At the HSE06+D3(BJ) level, C6H14P4O4Te2 [P-1] (remark: doubtful: it includes the strain energy of another functional's geometry) shows an E_f of -0.10 eV atom⁻¹. According to r2SCAN+rVV10, PdS2I6 [P-1] (remark: doubtful: it includes the strain energy of another functional's geometry) has an E_f of -0.30 eV atom⁻¹. According to revTPSS, YHfIr2 [P4/mmm] (remark: doubtful: it includes the strain energy of another functional's geometry) has an E_f of -0.84 eV atom⁻¹. At the MACE-MPA-0 (machine-learned potential) level, Sn2PSe2 [R-3m] (remark: doubtful: it includes the strain energy of another functional's geometry) shows an E_f of -0.20 eV atom⁻¹. At the DFT-LDA level, Ga2Si2O7 [C2/m] (remark: doubtful: it includes the strain energy of another functional's geometry) shows an E_f of -2.62 eV atom⁻¹. According to r2SCAN meta-GGA, BaPtS3 [P6_3/mmc] has an E_f of -1.20 eV atom⁻¹. At the r2SCAN+rVV10 level, Fe3CoPtNi7 [Pmmm] shows an E_f of -0.15 eV atom⁻¹. According to r2SCAN meta-GGA, LiAlS2 [R-3m] has an E_f of -1.23 eV atom⁻¹. According to r2SCAN meta-GGA, ordered Ba0.5Sr0.5MgAg [Cmmm] has an E_f of -0.19 eV atom⁻¹. At the HSE06 hybrid DFT level, Ba5Pt2Sn [I4/mcm] shows an E_f of -0.71 eV atom⁻¹. At the r2SCAN meta-GGA level, Hf4GaO8 [F-43m] shows an E_f of -3.02 eV atom⁻¹. According to MACE-MPA-0 (machine-learned potential), Mn2CuIn3 [P4/mmm] has an E_f of 0.17 eV atom⁻¹.